First-principles data

Cu2GaAlTe4 (space group I-4) / r2SCAN meta-GGA / net magnetic moment 0.0 μB per atom
Ti3W (space group P2_1/m) / r2SCAN meta-GGA / formation energy 0.0 eV per atom